{"compound": "hydroxylated α-quartz SiO₂(0001) (9.7 geminal OH/nm²)", "system": "N atom (in C12H31N4W; bonded to C and W; N-C 1.45 Å, N-W 1.76 Å) of reacted W(NtBu)2(NMe2)2 (turned into C12H31N4W (with H from the slab, on O)), adsorbed at a surface density of 0.70 × 10¹⁴ per cm²", "method": "r2SCAN+rVV10", "remark": "other products may be lower", "height z (z = 0 at the top heavy atom of the adsorbate-free surface) [Å]": 2.8}
{"compound": "amorphous Al₂O₃ with 7.2 OH groups/nm²", "system": "Cl atom (bonded to In; Cl-In 2.45 Å) of intact adsorbed InCl3, adsorbed at a surface density of 0.90 × 10¹⁴ per cm²", "method": "r2SCAN+rVV10", "remark": "one small patch, and a learned potential made the glass; the surface is metastable, as it has a lower form; a bond of the surface opens", "height z (z = 0 at the top heavy atom of the adsorbate-free surface) [Å]": -0.1}
{"compound": "hydroxylated monoclinic HfO₂(1̄11) surface (2.3 terminal OH/nm², 2.3 bridging OH/nm²)", "system": "Hf atom (in C9H17HfN2; bonded to 2 N and 5 C, and to 2 O of the surface) of the adsorbed product of the step O-H* + HfCp(NMe2)3 → O-Hf(C5H5)(NMe2)2* + HNMe2, adsorbed at a surface density of 0.76 × 10¹⁴ per cm²", "method": "r2SCAN+rVV10", "remark": "the product may have lower forms", "height z (z = 0 at the top heavy atom of the adsorbate-free surface) [Å]": 1.0}